Calculated properties

cleavage of the Si–N bond of the silicon nitride cluster model Si(OH)$_{3}$-NHSiF$_{3}$ by H$_{3}$PO$_{4}$ in aqueous solution, 1 M etchant, 3 more waters treated explicitly, associative channel by LC-ωPBE-D3(BJ)/SMD//B3LYP-D4 (remark: this method missed its lab check) => free energy of the pre-reaction complex with respect to the isolated reactants at 25 °C 21.6 kJ mol⁻¹, ΔG‡(TS1) vs. separated reactants (Si–O formation, 25 °C) 41.5 kJ mol⁻¹, relative free energy ΔG of the adduct IM1 at 25 °C (separated reactants taken as zero) 32.6 kJ mol⁻¹, Gibbs free energy of the second transition state (H transfer) relative to the separated reactants at 25 °C 43.9 kJ mol⁻¹, Gibbs energy ΔG of the 2nd intermediate (addition complex) relative to the infinitely separated reactants at 25 °C 31.9 kJ mol⁻¹, Gibbs energy ΔG of transition state 3 (hydrogen transfer step) with respect to infinitely separated reactants at 25 °C 65.1 kJ mol⁻¹
cleavage of the Si–H bond in the silicon cluster model Si(SiH$_{3}$)F$_{2}$–H by HF in aqueous solution, 1 M etchant, 3 more waters treated explicitly, associative channel by r2SCAN-D4/SMD//B3LYP-D4 (remark: this method missed its lab check) => free energy of the pre-reaction complex with respect to the isolated reactants at 25 °C 21.7 kJ mol⁻¹, activation free energy ΔG‡ from the isolated reactants to TS1 at 25 °C (H transfer with formation of the Si-F bond) 21.4 kJ mol⁻¹, Gibbs free energy of the intermediate (adduct) relative to the separated reactants at 25 °C 10.7 kJ mol⁻¹, relative Gibbs energy of TS2 (Si-H cleavage and H transfer, 25 °C, separated reactants = 0) 30.1 kJ mol⁻¹, G$_{rel}$ of the product complex (25 °C, reference: infinitely separated reactants) -82.5 kJ mol⁻¹
cleavage of the Si–N bond of the silicon nitride cluster model SiF$_{3}$-NH$_{2}$ by H$_{3}$PO$_{4}$ in aqueous solution, 1 M etchant, 3 more waters treated explicitly, associative channel by ωB97M-V/SMD//B3LYP-D4 (remark: this method missed its lab check) => free energy of the pre-reaction complex with respect to the isolated reactants at 25 °C 30.3 kJ mol⁻¹, relative free energy ΔG of the adduct IM1 at 25 °C (separated reactants taken as zero) 19.4 kJ mol⁻¹, Gibbs energy ΔG of the 2nd intermediate (addition complex) relative to the infinitely separated reactants at 25 °C -37.7 kJ mol⁻¹, relative Gibbs energy of the third transition state (Si-O bond formation, 25 °C, separated reactants = 0) -10.0 kJ mol⁻¹, Gibbs free energy of the third intermediate (adduct) relative to the separated reactants at 25 °C -57.7 kJ mol⁻¹, Gibbs energy of the fourth transition state relative to the separated reactants (Si-N breaks and 4 H transfers, 25 °C) 9.5 kJ/mol
aqueous cleavage of the Si-O bond of SiF3-OSO2OH (a cluster model of SiO2 in sulfuric acid) by HF with H3O⁺, microsolvated by 3 additional H2O, c(preassociated etchant) = 1 mol/L, associative path by ωB97M-V/C-PCM//B3LYP-D4 (remark: this method missed its lab check) => free energy of the pre-reaction complex with respect to the isolated reactants at 25 °C 26.6 kJ mol⁻¹, activation free energy ΔG‡ from the isolated reactants to TS1 at 25 °C (H transfer with formation of the Si-F bond) 49.6 kJ mol⁻¹, Gibbs free energy of the intermediate (adduct) relative to the separated reactants at 25 °C 20.4 kJ mol⁻¹, G$_{rel}$ of the product complex (25 °C, reference: infinitely separated reactants) -9.1 kJ mol⁻¹
Al-O bond-breaking reaction in wet etching of Al silicate by aqueous NH$_{3}$ (cluster model Al(OH)$_{2}$(H$_{2}$O)-OSi(OH)$_{3}$), 3 added explicit waters, c(etchant) = 1 mol/L, via initial addition of the new group to the metal by ωB97M-V/SMD//B3LYP-D4 (remark: this method missed its lab check; includes the metal's uptake of water; the metal may hold too few waters; forms with a further bridge, which can be much lower, were left out) => free energy of the pre-reaction complex with respect to the isolated reactants at 25 °C -34.0 kJ mol⁻¹, ΔG‡(TS1) vs. separated reactants (Al–N formation, 25 °C) 11.3 kJ mol⁻¹, ΔG for forming the first intermediate, with the bond unbroken and a new non-water ligand on the metal, from the separate reactants at 25 °C -13.8 kJ mol⁻¹, free energy at 25 °C of the second activated complex (2 hydrogen transfers) relative to the sum of the individual reactant free energies 23.2 kJ mol⁻¹, relative Gibbs energy ΔG of INT2 (bond uncleaved, incoming non-water group bound to the metal, 25 °C, separated reactants as zero) 5.4 kJ mol⁻¹, Gibbs free energy change from the isolated reactants to transition state 3 (aluminum–oxygen bond scission) at 25 °C 15.3 kJ mol⁻¹
Si-Si scission by HF$_{2}$⁻(aq) (Si model cluster: Si(SiH$_{3}$)$_{2}$(OH)-SiH$_{3}$), 1 M etchant, 2 more waters treated explicitly, associative channel by PBE0-D3(BJ)/SMD//B3LYP-D4 (remark: this method missed its lab check) => free energy of the pre-reaction complex with respect to the isolated reactants at 25 °C 15.0 kJ mol⁻¹, Gibbs activation energy ΔG‡ of TS1 measured from the separate reactants (2 H transfers with formation of the Si-F bond, 25 °C) 62.5 kJ mol⁻¹, relative free energy ΔG of the adduct IM1 at 25 °C (separated reactants taken as zero) 42.5 kJ mol⁻¹, ΔG(TS2, Si–Si cleavage) vs. separated reactants at 25 °C 80.9 kJ mol⁻¹, Gibbs free energy of the second intermediate (bond cleaved, new group on the central atom) relative to the separated reactants at 25 °C 75.2 kJ mol⁻¹, G$_{rel}$ of the product complex (25 °C, reference: infinitely separated reactants) -60.9 kJ mol⁻¹
OH⁻ attack on a SiH$_{3}$-GeH$_{3}$ cluster representing SiGe with Si–Ge bond rupture in aqueous medium, 1 M etchant, 3 more waters treated explicitly, associative channel by r2SCAN-D4/SMD//B3LYP-D4 (remark: this method missed its lab check) => free energy of the pre-reaction complex with respect to the isolated reactants at 25 °C 31.2 kJ mol⁻¹, ΔG‡(TS1) vs. separated reactants (Si–O formation, 25 °C) 51.6 kJ mol⁻¹, relative free energy ΔG of the adduct IM1 at 25 °C (separated reactants taken as zero) 21.5 kJ mol⁻¹, Gibbs free energy of the second intermediate (bond cleaved, new group on the central atom) relative to the separated reactants at 25 °C 8.4 kJ mol⁻¹, Gibbs energy ΔG of transition state 3 (hydrogen transfer step) with respect to infinitely separated reactants at 25 °C 4.3 kJ mol⁻¹, G$_{rel}$ of the product complex (25 °C, reference: infinitely separated reactants) -62.2 kJ mol⁻¹
aqueous cleavage of the Si-O bond of Si(C2H5)(OH)2-OSiH3 (a cluster model of a low-k film or a silane's monolayer) by OH⁻, 1 M etchant, 3 more waters treated explicitly, associative channel by ωB97M-V/SMD//B3LYP-D4 (remark: this method missed its lab check) => free energy of the pre-reaction complex with respect to the isolated reactants at 25 °C -14.8 kJ mol⁻¹, ΔG‡(TS1) vs. separated reactants (Si–O formation, 25 °C) 51.6 kJ mol⁻¹, Gibbs free energy of the intermediate (adduct) relative to the separated reactants at 25 °C 33.1 kJ mol⁻¹, ΔG‡(TS2) with respect to the separated reactants for Si–O bond scission at 25 °C 38.8 kJ mol⁻¹, G$_{rel}$ of the product complex (25 °C, reference: infinitely separated reactants) -8.0 kJ mol⁻¹
NH$_{2}$OH-induced Mo-O bond rupture in the MoO$_{2}$(OH)-OMoO$_{2}$OH cluster model of MoO$_{3}$ in aqueous media with the reagent's O as the donor atom, 3 added explicit waters, c(etchant) = 1 mol/L, via initial addition of the new group to the metal by r2SCAN-D4/SMD//B3LYP-D4 (remark: this method missed its lab check; includes the metal's uptake of water; the metal may hold too few waters; forms with a further bridge, which can be much lower, were left out) => free energy of the pre-reaction complex with respect to the isolated reactants at 25 °C -51.9 kJ mol⁻¹, activation free energy ΔG‡ from the isolated reactants to TS1 at 25 °C (H transfer with formation of the Mo-O bond) -27.0 kJ mol⁻¹, relative free energy of the pre-cleavage intermediate carrying a new non-aqua ligand on the metal (25 °C, sum of isolated reactants set to zero) -35.2 kJ mol⁻¹, G$_{rel}$ of the product complex (25 °C, reference: infinitely separated reactants) -10.0 kJ mol⁻¹
breaking of the Si-N bond by NH$_{2}$O⁻(aq) in SiN_x modeled as the cluster Si(NHSiH$_{3}$)$_{3}$-NH$_{2}$, 1 M etchant, 3 more waters treated explicitly, associative channel by LC-ωPBE-D3(BJ)/SMD//B3LYP-D4 (remark: this method missed its lab check) => free energy of the pre-reaction complex with respect to the isolated reactants at 25 °C 22.0 kJ mol⁻¹, ΔG‡(TS1) vs. separated reactants (Si–O formation, 25 °C) 63.5 kJ mol⁻¹, relative free energy ΔG of the adduct IM1 at 25 °C (separated reactants taken as zero) 46.6 kJ mol⁻¹, Gibbs free energy of the second transition state (H transfer) relative to the separated reactants at 25 °C 48.3 kJ mol⁻¹, Gibbs energy ΔG of the 2nd intermediate (addition complex) relative to the infinitely separated reactants at 25 °C 40.6 kJ mol⁻¹, relative Gibbs energy of the third transition state (Si-O bond formation, 25 °C, separated reactants = 0) 70.2 kJ mol⁻¹
the aqueous cleavage of the Al-O bond of [Al(OH)3-OSi(OH)3]⁻ (a cluster model of a silicate of Al) by HF with H3O⁺, 3 further explicit waters, etchant at 1 mol/L, its parts already together, a path on which the metal first binds the new group by ωB97M-V/C-PCM//B3LYP-D4 (remark: this method missed its lab check; includes the metal's uptake of water; the metal may hold too few waters; forms with a further bridge, which can be much lower, were left out) => free energy of the pre-reaction complex with respect to the isolated reactants at 25 °C -64.1 kJ mol⁻¹, ΔG‡(TS1) vs. separated reactants (Al–F formation, 25 °C) -29.3 kJ mol⁻¹, ΔG for forming the first intermediate, with the bond unbroken and a new non-water ligand on the metal, from the separate reactants at 25 °C -103.5 kJ mol⁻¹, relative Gibbs energy ΔG of INT2 (bond uncleaved, incoming non-water group bound to the metal, 25 °C, separated reactants as zero) -72.9 kJ mol⁻¹, Gibbs free energy change from the isolated reactants to transition state 3 (aluminum–oxygen bond scission) at 25 °C -62.9 kJ mol⁻¹, G$_{rel}$ of the product complex (25 °C, reference: infinitely separated reactants) -83.7 kJ mol⁻¹
Ge–Si bond oxidation by aqueous H$_{2}$O$_{2}$/NH$_{3}$ in the Ge(SiH$_{3}$)(OH)$_{2}$-SiH$_{3}$ cluster model of SiGe, nonconcerted oxidation, 3 additional explicit H₂O, 1 M preformed etchant complex by PBE0-D3(BJ)/SMD//B3LYP-D4 (remark: this method missed its lab check) => free energy of the pre-reaction complex with respect to the isolated reactants at 25 °C 14.8 kJ mol⁻¹, activation free energy ΔG‡ from the isolated reactants to TS1 at 25 °C (H transfer with formation of the Si-O bond) 37.2 kJ mol⁻¹, Gibbs free energy of the first intermediate (bond intact) relative to the separated reactants at 25 °C 26.8 kJ mol⁻¹, ΔG‡(TS2) with respect to the separated reactants for Ge–Si bond scission at 25 °C 49.0 kJ mol⁻¹, Gibbs free energy of the second intermediate (bond cleaved, nothing in its place) relative to the separated reactants at 25 °C 26.9 kJ mol⁻¹, Gibbs energy of the third transition state relative to the separated reactants (Ge-O forms, Si-O forms and O-O breaks, 25 °C) 70.8 kJ/mol
H$_{3}$PO$_{4}$-assisted hydrolysis of the Si–O bond in the SiO$_{2}$ cluster model Si(OH)F$_{2}$-OSi(OH)$_{3}$ in aqueous solution, 1 M etchant, 3 more waters treated explicitly, associative channel by ωB97M-V/C-PCM//B3LYP-D4 (remark: this method missed its lab check) => free energy of the pre-reaction complex with respect to the isolated reactants at 25 °C 11.8 kJ mol⁻¹, ΔG‡(TS1) vs. separated reactants (Si–O formation, 25 °C) 30.7 kJ mol⁻¹, relative free energy ΔG of the adduct IM1 at 25 °C (separated reactants taken as zero) 15.4 kJ mol⁻¹, Gibbs free energy of the second transition state (H transfer) relative to the separated reactants at 25 °C 39.6 kJ mol⁻¹, Gibbs energy ΔG of the 2nd intermediate (addition complex) relative to the infinitely separated reactants at 25 °C 39.9 kJ mol⁻¹, Gibbs free energy of the third intermediate (adduct) relative to the separated reactants at 25 °C 56.9 kJ mol⁻¹
Si-F bond cleavage in Si(SiH$_{3}$)$_{3}$-F (cluster model of halogen-etched Si) by aqueous OH⁻, no further explicit waters, etchant at 1 mol/L, associative path by LC-ωPBE-D3(BJ)/SMD//B3LYP-D4 (remark: this method missed its lab check; with so few waters the separated reactants lie too high, so the etchant seems too reactive) => free energy of the pre-reaction complex with respect to the isolated reactants at 25 °C 21.9 kJ mol⁻¹, Gibbs free energy of the intermediate (adduct) relative to the separated reactants at 25 °C -66.8 kJ mol⁻¹, ΔG‡(TS2) with respect to the separated reactants for Si–F bond scission at 25 °C -41.7 kJ mol⁻¹, G$_{rel}$ of the product complex (25 °C, reference: infinitely separated reactants) -70.0 kJ mol⁻¹
H$_{3}$O⁺-assisted Si–O bond cleavage by HF in the low-k organosilicate cluster model Si(CH$_{3}$)$_{2}$(OH)-OSiH$_{3}$ in aqueous solution, 3 additional explicit water molecules, 1 M preassociated etchant, direct pathway without adduct formation by LC-ωPBE-D3(BJ)/SMD//B3LYP-D4 (remark: this method missed its lab check) => free energy of the pre-reaction complex with respect to the isolated reactants at 25 °C 22.5 kJ mol⁻¹, Gibbs free energy of the transition state (Si–F formation, Si–O cleavage, 3 H transfers) relative to the separated reactants at 25 °C 84.4 kJ mol⁻¹, G$_{rel}$ of the product complex (25 °C, reference: infinitely separated reactants) 17.4 kJ mol⁻¹
oxidation of the Ge–Te bond in the GeTe cluster model GeH$_{2}$(OH)-TeGeH$_{3}$ by H$_{2}$O$_{2}$ in aqueous solution, 1 M etchant, +3 explicit H2O, multi-step oxidation by ωB97M-V/SMD//B3LYP-D4 (remark: this method missed its lab check) => free energy of the pre-reaction complex with respect to the isolated reactants at 25 °C 22.7 kJ mol⁻¹, Gibbs energy of the first intermediate relative to the separated reactants (with the bond whole after the oxidant has split, 25 °C) -103.8 kJ/mol, Gibbs energy of the second intermediate relative to the separated reactants (with the bond whole after the oxidant has split, 25 °C) -136.7 kJ/mol, free energy of TS3 with respect to the isolated reactants at 25 °C for Te–O bond formation with 2 hydrogen transfers -115.8 kJ mol⁻¹, Gibbs energy of the third intermediate relative to the separated reactants (with the bond whole after the oxidant has split, 25 °C) -129.1 kJ/mol, free energy of TS4 (2 hydrogen transfers) relative to the isolated reactants at 25 °C -121.0 kJ mol⁻¹
aqueous cleavage of the Si-O bond of Si(OH)2-O in the ring Si(OH)2O(SiH2O)3 (a cluster model of SiO2) by HF with H3O⁺, microsolvated by 3 additional H2O, c(preassociated etchant) = 1 mol/L, associative path by r2SCAN-D4/SMD//B3LYP-D4 (remark: this method missed its lab check) => free energy of the pre-reaction complex with respect to the isolated reactants at 25 °C 20.3 kJ mol⁻¹, Gibbs activation energy ΔG‡ of TS1 measured from the separate reactants (3 H transfers with formation of the Si-F bond, 25 °C) 56.7 kJ mol⁻¹, Gibbs free energy of the intermediate (adduct) relative to the separated reactants at 25 °C 31.1 kJ mol⁻¹, free energy at 25 °C of the transition state TS2 for Si–O cleavage with 2-fold H transfer relative to the reactants at infinite separation 50.4 kJ mol⁻¹, G$_{rel}$ of the product complex (25 °C, reference: infinitely separated reactants) 15.5 kJ mol⁻¹
aqueous Ge(GeH$_{3}$)$_{3}$–H + H2O reaction (Ge–H cleavage, germanium cluster model), neat H₂O, direct path not via an adduct, 3 added explicit H₂O by ωB97M-V/SMD//B3LYP-D4 (remark: this method missed its lab check) => free energy of the pre-reaction complex with respect to the isolated reactants at 25 °C 18.6 kJ mol⁻¹, ΔG‡ vs. separated reactants (Ge–O formation, Ge–H cleavage, 4 H transfers, 25 °C) 197.5 kJ mol⁻¹, G$_{rel}$ of the product complex (25 °C, reference: infinitely separated reactants) 21.0 kJ mol⁻¹
the aqueous cleavage of the In-Sb bond of In(OH)2(H2O)-SbH2 (a cluster model of InSb) by water, 3 further explicit waters, in pure water, hydrolysis by ωB97M-V/C-PCM//B3LYP-D4 (remark: this method missed its lab check; includes the metal's uptake of water; the metal may hold too few waters) => free energy of the pre-reaction complex with respect to the isolated reactants at 25 °C -14.4 kJ mol⁻¹, Gibbs energy of the first transition state relative to the separated reactants (2 H transfers, 25 °C) 135.0 kJ/mol, Gibbs free energy of the intermediate (bond intact, no new ligand other than water on the metal) relative to the separated reactants at 25 °C 66.2 kJ mol⁻¹, G$_{rel}$ of the product complex (25 °C, reference: infinitely separated reactants) 72.7 kJ mol⁻¹
aqueous cleavage of the Ga-O bond of Ga(OH)2(H2O)-OSn(OH)3 (a cluster model of an oxide of In, Ga, Zn or Sn, such as IGZO or ITO) by H2O2 (keeping its O-O bond), 3 added explicit waters, c(etchant) = 1 mol/L, via initial addition of the new group to the metal by ωB97M-V/SMD//B3LYP-D4 (remark: this method missed its lab check; includes the metal's uptake of water; the metal may hold too few waters; forms with a further bridge, which can be much lower, were left out) => free energy of the pre-reaction complex with respect to the isolated reactants at 25 °C -50.6 kJ mol⁻¹, activation free energy ΔG‡ from the isolated reactants to TS1 at 25 °C (H transfer with formation of the Ga-O bond) -20.6 kJ mol⁻¹, relative free energy of the pre-cleavage intermediate carrying a new non-aqua ligand on the metal (25 °C, sum of isolated reactants set to zero) -59.7 kJ mol⁻¹, ΔG‡(TS2) with respect to the separated reactants for Ga–O bond scission at 25 °C -0.5 kJ mol⁻¹, G$_{rel}$ of the product complex (25 °C, reference: infinitely separated reactants) -23.9 kJ mol⁻¹
the aqueous cleavage of the Ga-As bond of Ga(OH)2(H2O)-AsH2 (a cluster model of GaAs) by H2SO4, 3 further explicit waters, etchant at 1 mol/L, its parts already together, a path on which the metal first binds the new group by ωB97M-V/C-PCM//B3LYP-D4 (remark: this method missed its lab check; includes the metal's uptake of water; the metal may hold too few waters) => free energy of the pre-reaction complex with respect to the isolated reactants at 25 °C -33.4 kJ mol⁻¹, ΔG‡ of the first step (H transfer) measured from the separated reactants at 25 °C 28.3 kJ mol⁻¹, Gibbs energy of the first intermediate relative to the separated reactants (with the bond whole and no new group other than water on the metal, 25 °C) 11.0 kJ/mol, free energy of the second transition state (formation of the Ga–O bond) relative to the isolated reactants at 25 °C 5.6 kJ mol⁻¹, relative Gibbs energy ΔG of INT2 (bond uncleaved, incoming non-water group bound to the metal, 25 °C, separated reactants as zero) -40.0 kJ mol⁻¹, Gibbs free energy change from the isolated reactants to transition state 3 (gallium–arsenic bond scission) at 25 °C -36.4 kJ mol⁻¹
hydrolytic cleavage of the silicon–nitrogen bond of the SiCN model compound Si(OH)$_{3}$-NHCH$_{3}$ by H$_{3}$O⁺ in aqueous acid, 1 M etchant, 3 more waters treated explicitly, associative channel by DLPNO-CCSD(T)/CBS//B3LYP-D4 plus ωB97M-V/SMD solvation (remark: this method missed its lab check) => free energy of the pre-reaction complex with respect to the isolated reactants at 25 °C -19.7 kJ mol⁻¹, ΔG‡(TS1) vs. separated reactants (Si–O formation, 25 °C) -11.1 kJ mol⁻¹, Gibbs free energy of the intermediate (adduct) relative to the separated reactants at 25 °C -21.9 kJ mol⁻¹, ΔG(separated reactants → TS2) for Si–N bond cleavage with transfer of hydrogen at 25 °C 17.7 kJ mol⁻¹, G$_{rel}$ of the product complex (25 °C, reference: infinitely separated reactants) -88.3 kJ mol⁻¹
aqueous cleavage of the Si-O bond of Si(CH2Cl)(OH)2-OSiH3 (a cluster model of a low-k film or a silane's monolayer) by H3PO4, 1 M etchant, 3 more waters treated explicitly, associative channel by ωB97M-V/C-PCM//B3LYP-D4 (remark: this method missed its lab check) => free energy of the pre-reaction complex with respect to the isolated reactants at 25 °C 16.0 kJ mol⁻¹, ΔG‡(TS1) vs. separated reactants (Si–O formation, 25 °C) 49.8 kJ mol⁻¹, Gibbs free energy of the intermediate (adduct) relative to the separated reactants at 25 °C 44.9 kJ mol⁻¹, ΔG(separated reactants → TS2) for Si–O bond cleavage with transfer of hydrogen at 25 °C 82.4 kJ mol⁻¹, G$_{rel}$ of the product complex (25 °C, reference: infinitely separated reactants) 22.1 kJ mol⁻¹
aqueous-phase oxidation of SiH(GeH$_{3}$)$_{2}$-GeH$_{3}$ (a cluster representing SiGe) at the Si-Ge bond by the HO$_{2}$⁻ ion, 1 M etchant, +3 explicit H2O, multi-step oxidation by LC-ωPBE-D3(BJ)/SMD//B3LYP-D4 (remark: this method missed its lab check) => free energy of the pre-reaction complex with respect to the isolated reactants at 25 °C 21.0 kJ mol⁻¹, ΔG‡(TS1) vs. separated reactants (Si–O formation, 25 °C) 42.0 kJ mol⁻¹, Gibbs free energy of the intermediate (adduct) relative to the separated reactants at 25 °C 32.6 kJ mol⁻¹, ΔG(TS2) vs. separated reactants (Ge–O forming, Si–Ge and O–O breaking, 25 °C) 93.6 kJ mol⁻¹, G$_{rel}$ of the product complex (25 °C, reference: infinitely separated reactants) -399.8 kJ mol⁻¹